Sr3Cu2Fe2O5S2 [I4/mmm] was studied in HSE06, where its calculated VBM–CBM gap equals 2.3 eV.

Within DD-r2SCANH with spin-orbit coupling, Ag2 Ba1 Ge1 S4 [No. 121] is found to have a difference between the lowest direct and fundamental band gaps (E_dir − Eg) in DD-r2SCANH of 0.28 eV.

Sr6FeRh3O12 (strontium iron rhodium oxide) [No. 155] was studied in r2SCAN+U (remark: the magnetic order is undecided), where its max. atomic moment equals 3.96 μB, its volume magnetization μ0M equals 0.20 T and its ferromagnetic stabilization energy relative to the lowest competing magnetic order equals -1 meV per magnetic atom.

The (310) surface of Na2WO4 [Fd-3m] was studied in r2SCAN, where its surface energy σ equals 0.6 J/m^2.

Within HSE06, Ra2IrO5 (radium iridium oxide) [No. 62] is found to have a calculated min. direct gap of 1.99 eV.

Within HSE06, ordered K0.5Na0.5Cl [No. 166] is found to have a calculated min. direct gap of 6.56 eV.

V5Ge2B [I4/mcm] was studied in r2SCAN, where its magnetization M equals 0.0 Bohr magnetons per atom.

Zn5SeS4 [I-4m2] was studied in r2SCANh, where its magnetization M equals 0.0 Bohr magnetons per atom.

TmFe4B (thulium iron boride) [No. 191] was studied in r2SCAN, where its compression modulus equals 158 GPa.

Within r2SCAN, the (100) facet of Ba2Ta5O9 (barium tantalum oxide) [No. 123] is found to have a surface energy σ of 1.4 J/m^2.

Within r2SCAN, TaGe (tantalum germanide) [No. 198] is found to have a r2SCAN logarithmically averaged phonon energy ħω_log of 15.4 meV and a twice the first moment of the Eliashberg function α²F(ω) in r2SCAN of 106 meV².

Within r2SCAN+DMFT at 600 K with a fixed double counting, Mn2B3 (manganese boride) [No. 63] is found to have a relative DMFT spectral weight of the magnetic ions at the poorer gap edge (taken as 0 for no gap or a gap set by a wide band) of 0.00 %.